Simulation summary

r²SCAN run on TaZrHfN3 (C2/c) (remark: doubtful: the cell and its end members may not have kept one structure) finished: mixing energy relative to Hf2TaN3 and Zr2TaN3 in the Immm structure = -1.383 meV/atom